DFT results

LaCu4Al6 in P-6m2, no. 187 | DFT (r2SCAN) | mean Bader atomic volume of lanthanum 22.0 Å³ | mean Bader atomic volume of copper 22.2 Å³ | mean Bader atomic volume of aluminum 10.6 Å³
C20H15N2OP in P-1, no. 2 | r²SCAN+rVV10 | mean Bader atomic volume of carbon 11.5 Å³ | mean Bader atomic volume of hydrogen 6.6 Å³ | mean Bader atomic volume of phosphorus 5.1 Å³ | mean Bader atomic volume of oxygen 18.5 Å³ | mean Bader atomic volume of nitrogen 16.6 Å³
MnIr7 in Fm-3m, no. 225 | DFT (r2SCAN) | mean Bader atomic volume of manganese 8.9 Å³ | mean Bader atomic volume of iridium 14.8 Å³
NbVCo2Sn2 in Pm, no. 6 | DFT (r2SCAN) | mean Bader atomic volume of niobium 15.3 Å³ | mean Bader atomic volume of vanadium 11.8 Å³ | mean Bader atomic volume of cobalt 15.6 Å³ | mean Bader atomic volume of tin 20.9 Å³
Ti6Nb2Bi in P21/m, no. 11 | DFT (r2SCAN) | mean Bader atomic volume of titanium 15.0 Å³ | mean Bader atomic volume of niobium 22.9 Å³ | mean Bader atomic volume of bismuth 29.4 Å³
C8H9F8N4NiP in P4/nmm | r²SCAN+rVV10 | mean Bader atomic volume of nickel 8.8 Å³ | mean Bader atomic volume of carbon 9.4 Å³ | mean Bader atomic volume of phosphorus 2.2 Å³ | mean Bader atomic volume of nitrogen 12.8 Å³ | mean Bader atomic volume of hydrogen 4.7 Å³ | mean Bader atomic volume of fluorine 14.9 Å³
SrAu5In2 in Immm | DFT (r2SCAN) | mean Bader atomic volume of strontium 19.3 Å³ | mean Bader atomic volume of gold 24.5 Å³ | mean Bader atomic volume of indium 19.8 Å³
CeOsP2 in R-3m, no. 166 | DFT (r2SCAN) | mean Bader atomic volume of cerium 18.4 Å³ | mean Bader atomic volume of osmium 17.7 Å³ | mean Bader atomic volume of phosphorus 17.0 Å³
ordered Zr2Sn0.5Ge0.5 in P4/mcc, no. 124 | DFT (r2SCAN) | mean Bader atomic volume of zirconium 19.6 Å³ | mean Bader atomic volume of tin 27.0 Å³ | mean Bader atomic volume of germanium 23.3 Å³
Ho5Ga3 in P63/mcm, no. 193 | DFT (r2SCAN) | mean Bader atomic volume of holmium 20.8 Å³ | mean Bader atomic volume of gallium 33.6 Å³
ScHf4Fe5 in P4/mmm, no. 123 | DFT (r2SCAN) | mean Bader atomic volume of scandium 10.5 Å³ | mean Bader atomic volume of hafnium 13.5 Å³ | mean Bader atomic volume of iron 17.4 Å³
Li5MnN4 in Pmmn, no. 59 | DFT (r2SCAN) | mean Bader atomic volume of lithium 3.1 Å³ | mean Bader atomic volume of manganese 7.8 Å³ | mean Bader atomic volume of nitrogen 18.6 Å³
NiIr8 in I4/mmm, no. 139 | DFT (r2SCAN) | mean Bader atomic volume of nickel 9.8 Å³ | mean Bader atomic volume of iridium 14.4 Å³
Pu2ZnSi3 in Fmmm, no. 69 | DFT (r2SCAN) | mean Bader atomic volume of plutonium 21.4 Å³ | mean Bader atomic volume of zinc 16.4 Å³ | mean Bader atomic volume of silicon 19.4 Å³
TiZnAl in Imma, no. 74 | DFT (r2SCAN) | mean Bader atomic volume of titanium 13.0 Å³ | mean Bader atomic volume of zinc 19.0 Å³ | mean Bader atomic volume of aluminum 13.6 Å³
Sr5Hf3F22 in P21212, no. 18 | DFT (r2SCAN) | mean Bader atomic volume of strontium 15.9 Å³ | mean Bader atomic volume of hafnium 9.3 Å³ | mean Bader atomic volume of fluorine 13.4 Å³
MgPt5 in Cmmm, no. 65 | DFT (r2SCAN) | mean Bader atomic volume of magnesium 4.8 Å³ | mean Bader atomic volume of platinum 17.3 Å³
Fr3PoF8 in I-42m | DFT (r2SCAN) | mean Bader atomic volume of francium 41.2 Å³ | mean Bader atomic volume of polonium 11.9 Å³ | mean Bader atomic volume of fluorine 15.5 Å³
TlSr2Cu2AmO7 in Pmm2, no. 25 | r²SCAN+U | mean Bader atomic volume of thallium 19.2 Å³ | mean Bader atomic volume of strontium 16.5 Å³ | mean Bader atomic volume of copper 9.5 Å³ | mean Bader atomic volume of americium 15.9 Å³ | mean Bader atomic volume of oxygen 13.0 Å³
Ag6InGa2 in P-1, no. 2 | DFT (r2SCAN) | mean Bader atomic volume of silver 18.3 Å³ | mean Bader atomic volume of indium 19.5 Å³ | mean Bader atomic volume of gallium 15.8 Å³
Y2RhZn in P4/mmm | DFT (r2SCAN) | mean Bader atomic volume of yttrium 16.0 Å³ | mean Bader atomic volume of rhodium 27.5 Å³ | mean Bader atomic volume of zinc 25.7 Å³
Sr2GaSnSe5 in Cmc21 | r²SCAN+rVV10 | mean Bader atomic volume of strontium 19.3 Å³ | mean Bader atomic volume of gallium 14.4 Å³ | mean Bader atomic volume of tin 20.1 Å³ | mean Bader atomic volume of selenium 33.1 Å³
V4Ru5Ir in C2/m | DFT (r2SCAN) | mean Bader atomic volume of vanadium 9.0 Å³ | mean Bader atomic volume of ruthenium 16.1 Å³ | mean Bader atomic volume of iridium 18.3 Å³
Ti5Mn4Sn in P4/mmm, no. 123 | DFT (r2SCAN) | mean Bader atomic volume of titanium 11.9 Å³ | mean Bader atomic volume of manganese 18.3 Å³ | mean Bader atomic volume of tin 24.5 Å³